compound & system & functional & remark & σ(E_f,min + E_m,LR) over samples, q = +1 [eV] \\
\hline
H_i in a-InGaZnO4 (quench rate 270 K/ps) & E_F − E_CBM = 0, Δμ = 0 with respect to ½H2 & DD-PBE0 & a learned potential made the glass; the activation energy is too high, to judge by measurements & 0.14 \\